{"formula": "bixbyite In₂O₃", "sg": "Ia3̄", "case": "gadolinium substitutional on indium (Gd_In) (site 2 of 2), on 1 of 16 sublattice sites", "xc": "r2SCAN", "net magnetic moment of the simulation cell (spin only) [μ_B]": 7, "maximum site-projected spin moment [μ_B]": 6.900}
{"formula": "Na₃Ca₃AlP₄", "sg": "P6₃mc", "case": "silicon substitutional on phosphorus (Si_P) (4-fold site), on 1 of 16 sublattice sites", "xc": "PBEsol", "remark": "doubtful: the moment doesn't fit the electron count, so bands are partly filled on this k-mesh", "net magnetic moment of the simulation cell (spin only) [μ_B]": 0.889, "maximum site-projected spin moment [μ_B]": 0.210}